revPBE predicts that orthorhombic tantalum monosulfide (Pnma, orthorhombic) (on the lattice of VS) has a computed band gap of 0.0 eV. optB88-vdW predicts that hexagonal NbTaTe4 (P-6m2, hexagonal) (+2% biaxial strain in the (0001) plane) has a density of states within about 0.2 eV of the Fermi level of 1.008 states/eV per atom. PBE+D3(BJ) predicts that AlBNAs (P-6m2) has a formation energy of -0.2 eV per atom. GGA-PBEsol gives monoclinic GeSi3O8 (C2, monoclinic) a mean electron effective mass of 0.59 electron masses.